When Ca3BrCl5 (Cmmm) is calculated with r2SCAN+rVV10, the electric field gradient V_zz at Br is -9.79 ×10²¹ V/m², the EFG asymmetry (Br) is 0.73, the Br quadrupolar coupling constant C_Q (absolute value) is 73.1 MHz and the max. NQR freq. (Br) is 39.7 MHz. When Gd₆Al₂GeS₁₄ (P3) is calculated with r2SCAN, the T_CW is -8.2 K.